r2SCAN+rVV10 gives MgNa4Si2Te6 (C2, no. 5) an occupation n_3p per Si atom of 2.5, an occupation n_5s per Te atom of 1.8, an occupied Te 5s band center relative to the valence band maximum of -10.21 eV, an occupation n_5p per Te atom of 4.8 and an occupied Te 5p band center relative to the valence band maximum of -1.57 eV.
r2SCAN+rVV10 predicts that SbPOF8 (P2_1/c, no. 14) has an occupation n_2p per O atom of 5.0, an occupied O 2p band center relative to the valence band maximum of -2.33 eV, an occupation n_2p per F atom of 5.5 and an occupied F 2p band center relative to the valence band maximum of -2.29 eV.
r2SCAN+rVV10 gives BiSn2Mg2 (P2_1/m, no. 11) an occupation n_5s per Sn atom of 1.8, an EF-referenced center of mass of the occupied Sn 5s partial DOS of -7.03 eV, an occupation n_5p per Sn atom of 3.1, an EF-referenced center of mass of the occupied Sn 5p partial DOS of -2.88 eV, an occupation n_6s per Bi atom of 1.9 and an EF-referenced center of mass of the occupied Bi 6s partial DOS of -11.07 eV.
r²SCAN gives Pd7ZnSb2 (I4/mmm) an occupation n_5p per Sb atom of 3.2 and an EF-referenced center of mass of the occupied Sb 5p partial DOS of -4.16 eV.
r²SCAN predicts that SnAgY3S7 (P6_3, no. 173) has an occupation n_4d per Ag atom of 9.8, an occupied Ag 4d band center relative to the valence band maximum of -3.49 eV, an occupation n_4d per Y atom of 1.7, an occupation n_5s per Sn atom of 1.2, an occupied Sn 5s band center relative to the valence band maximum of -8.47 eV and an occupation n_5p per Sn atom of 1.9.
r²SCAN gives AgRh5Y2Ge2 (P4/mbm, no. 127) an occupation n_4d per Y atom of 2.0, an EF-referenced center of mass of the occupied Y 4d partial DOS of -2.90 eV, an occupation n_4d per Rh atom of 8.4, an EF-referenced center of mass of the occupied Rh 4d partial DOS of -2.40 eV, an occupation n_4d per Ag atom of 9.8 and an EF-referenced center of mass of the occupied Ag 4d partial DOS of -4.41 eV.
r²SCAN predicts that K3PtF7 (P4/mbm) has an occupation n_3p per K atom of 6.0, an occupied K 3p band center relative to the valence band maximum of -10.72 eV, an occupation n_5d per Pt atom of 7.4, an occupied Pt 5d band center relative to the valence band maximum of -3.24 eV, an occupation n_2p per F atom of 5.6 and an occupied F 2p band center relative to the valence band maximum of -2.89 eV.
r2SCAN+rVV10 predicts that SiC2N6H12F6 (C2/m, no. 12) has an occupation n_1s per H atom of 0.5, an occupied H 1s band center relative to the valence band maximum of -7.46 eV, an occupation n_2p per F atom of 5.7 and an occupied F 2p band center relative to the valence band maximum of -3.90 eV.
r²SCAN gives ordered Zr0.5Ti0.5Pt3 (P6_3/mmc, no. 194) an occupation n_4d per Zr atom of 2.9, an EF-referenced center of mass of the occupied Zr 4d partial DOS of -3.96 eV, an occupation n_3d per Ti atom of 2.7, an EF-referenced center of mass of the occupied Ti 3d partial DOS of -3.29 eV, an occupation n_5d per Pt atom of 9.0 and an EF-referenced center of mass of the occupied Pt 5d partial DOS of -3.92 eV.
r2SCAN+rVV10 gives C15H15Cl5Cu5N3S3 (Cm, no. 8) an occupation n_2p per N atom of 3.0, an occupied N 2p band center relative to the valence band maximum of -7.57 eV, an occupation n_1s per H atom of 0.6, an occupied H 1s band center relative to the valence band maximum of -7.46 eV, an occupation n_3d per Cu atom of 9.8 and an occupied Cu 3d band center relative to the valence band maximum of -1.44 eV.
r2SCAN+rVV10 predicts that C20H20N4O6S2 (P-1, no. 2) has an occupation n_2p per N atom of 3.9, an occupied N 2p band center relative to the valence band maximum of -6.05 eV, an occupation n_3p per S atom of 1.5 and an occupied S 3p band center relative to the valence band maximum of -6.71 eV.
r2SCAN+U gives LuCo2CmO6 (Pmc21) a Cm 6d electron count per atom (filled states) of 1.2, a centre of the filled Cm 6d band with respect to the valence band maximum of -3.71 eV, a Cm 5f electron count per atom (filled states) of 7.1, a centre of the filled Cm 5f band with respect to the valence band maximum of -0.74 eV, an occupation n_2p per O atom of 4.9 and an occupied O 2p band center relative to the valence band maximum of -3.26 eV.
r²SCAN gives K2Sn2Ge2O7 (P-3m1) an occupation n_3p per K atom of 6.0, an occupied K 3p band center relative to the valence band maximum of -12.48 eV, an occupation n_5s per Sn atom of 1.5, an occupied Sn 5s band center relative to the valence band maximum of -4.06 eV, an occupation n_5p per Sn atom of 1.3 and an occupied Sn 5p band center relative to the valence band maximum of -2.77 eV.
r²SCAN predicts that In9Cu4Sc11 (Cmmm, no. 65) has an occupation n_3d per Sc atom of 1.9, an EF-referenced center of mass of the occupied Sc 3d partial DOS of -1.74 eV, an occupation n_3d per Cu atom of 9.6, an EF-referenced center of mass of the occupied Cu 3d partial DOS of -3.66 eV, an occupation n_5s per In atom of 1.2 and an EF-referenced center of mass of the occupied In 5s partial DOS of -6.08 eV.
r²SCAN predicts that Ag2Mo3O9(SeO3) (P21/c) has an occupation n_4d per Ag atom of 9.8, an occupied Ag 4d band center relative to the valence band maximum of -1.34 eV, an occupation n_4d per Mo atom of 3.4, an occupied Mo 4d band center relative to the valence band maximum of -5.28 eV, an occupation n_4p per Se atom of 2.1 and an occupied Se 4p band center relative to the valence band maximum of -5.45 eV.
r2SCAN+U gives CrRhSnO6 (P42nm) an occupation n_3d per Cr atom of 4.0, an EF-referenced center of mass of the occupied Cr 3d partial DOS of -3.07 eV, an occupation n_4d per Rh atom of 6.9, an EF-referenced center of mass of the occupied Rh 4d partial DOS of -3.64 eV, an occupation n_5s per Sn atom of 0.6 and an EF-referenced center of mass of the occupied Sn 5s partial DOS of -7.26 eV.